At the ωB97X-D3(BJ) level, the gas-phase conversion of YCl3 to Y(SiCl3)Cl2 via silylation by SiHCl3 with release of HCl (remark: a species has a lower isomer; an atom bridges the metal and another atom in the product) shows a Y-Si distance (new bond in the first product) of 2.80 Å, a Y-Si Mayer bond order (new bond in the first product) of 0.58 and a Hirshfeld charge on the Y in the first product of 0.68 e.